Simulation summary

a-InGaO (In:Ga = 3:1), O atom (neighbours In at 2.04 Å (which has 6 O), In at 2.06 Å (5 O), In at 2.07 Å (3 O); 3.63 Å from the defect) at an O vacancy (charge 0; the missing O was bonded to 4 In; nearest metals In at 1.8 Å, In at 2.2 Å, In at 2.3 Å, In at 2.4 Å and Ga at 3.6 Å), 1 eV line broadening, absolute energy scale set by the measured peak of ZnO; r2SCAN with a full core hole (remark: such values missed their lab check; a learned potential made the glass); oxygen K-edge XAS onset (0.25 Mb cross-section threshold) 531.22 eV; spectral centroid Ec of the oxygen K-edge absorption in the range 528 to 548 eV 538.46 eV; O K-edge XANES peak energy (peak 1 of 4) 533.0 eV; photon energy of O K-edge absorption peak 2 of 4 534.7 eV; oxygen K-edge NEXAFS peak position (3rd peak out of 4) 538.3 eV; O K-edge XANES peak energy (peak 4 of 4) 543.3 eV